First-principles data

trigonal ZnCd₅Se₅Te in P3, arsenic incorporated on the selenium sublattice (site 2 of 3), sublattice concentration 1/15 by DD-PBE0 -> total magnetization of the cell 1 μ_B, highest spin magnetic moment among all atomic sites 0.208 μ_B
trigonal TiSi₃C₄ in P3m1, tantalum incorporated on the titanium sublattice (site 2 of 2), Ta doping level: 25% by mTASK (remark: doubtful) -> total magnetization of the cell 0.469 μ_B, highest spin magnetic moment among all atomic sites 0.200 μ_B
cubic NpCs₂Br₆ in Fm3̄m, chlorine incorporated on the bromine sublattice, sublattice concentration 1/24 by PBEsol (remark: not the ground state) -> total magnetization of the cell 12 μ_B, highest spin magnetic moment among all atomic sites 3.015 μ_B
orthorhombic Hg₇MnS₈ in Fmm2, two solute atoms near each other by r2SCAN+rVV10 -> total magnetization of the cell 9.926 μ_B, highest spin magnetic moment among all atomic sites 4.314 μ_B, energy change ΔE on forming the pair from isolated defects 0.019 eV